First-principles data

NaInSi [P4/nmm], on the lattice of NaAlSi | MS2 | density of states within about 0.2 eV of the Fermi energy: 0.200 states/eV per atom
Ti4TaIr3 [I4/mmm] | OFR2 | density of states within about 0.2 eV of the Fermi energy: 0.451 states/eV per atom
ordered Hf0.25Ti0.75N [Pm-3m] | r2SCAN meta-GGA | density of states within about 0.2 eV of the Fermi energy: 0.427 states/eV per atom
BaLaCu2Ge2 [P4mm] | r2SCAN+SOC | density of states within about 0.2 eV of the Fermi energy: 0.417 states/eV per atom
HfRuRhIn [F-43m] | HISS | density of states within about 0.2 eV of the Fermi energy: 0.064 states/eV per atom
Ti3Pd2 [I4/mmm] | r2SCAN meta-GGA | density of states within about 0.2 eV of the Fermi energy: 1.076 states/eV per atom | Drude ħω_p (rms average over x, y and z): 3.696 eV | in-plane Drude plasma frequency: 4.093 eV | bare c-axis plasma frequency ω_p,c: 2.735 eV | product of resistivity and electron mean free path, averaged over directions: 11.49 10⁻¹⁶ Ω m² | ab-plane ρ × λ: 9.537 10⁻¹⁶ Ω m²
Ti3O [R-3c] | r2SCAN meta-GGA | density of states within about 0.2 eV of the Fermi energy: 0.501 states/eV per atom
W2MoB2 [P4/mbm] | r2SCAN meta-GGA | density of states within about 0.2 eV of the Fermi energy: 0.403 states/eV per atom